Computed values

We ran transition-state theory on RPBE//r²SCAN+rVV10 on the reaction O-Ni(C5H5)* + H2S → O-Ni(SH)* + CpH (co-reactant's ligand exchange; following O-H* + NiCp2 → O-Ni(C5H5)* + CpH; the grafted Ni is bonded to one O of the surface) on α-cristobalite SiO2(101) with 4.9 single silanols per nm² (1.63 nm² cell) (remark: r2SCAN+rVV10 missed its lab check on barriers; a spin crossing wasn't calculated) and found that its log10 of the rate in s⁻¹ per unoccupied site for gas-phase reactant at 1 Torr crossing the barrier at 100 °C is -9.6, its log10 of the rate in s⁻¹ per unoccupied site for gas-phase reactant at 1 Torr crossing the barrier at 200 °C is -7.3, its log10 of the rate in s⁻¹ per unoccupied site for gas-phase reactant at 1 Torr crossing the barrier at 300 °C is -5.8 and its log10 of the rate in s⁻¹ per unoccupied site for gas-phase reactant at 1 Torr crossing the barrier at 400 °C is -4.7.

We ran HSE06 ΔSCF on r²SCAN+rVV10 geometries on a surface C atom (bonded to 3 Si, and to P of the adsorbate; level with the adsorbate-free surface's top heavy atom) beside reacted PH3 (split into PH2 (on C) and H (on Si)) on bare 4H-SiC(11-20) (coverage 0.93 per nm²) (remark: its lab check passed, but had no case like this; other products may be lower) and found that its C 1s BE (vs. E_vac of the adsorbate-free surface, one-point calibration to experiment) is 289.24 eV and its C 1s core-level shift with respect to the substrate line is 1.34 eV.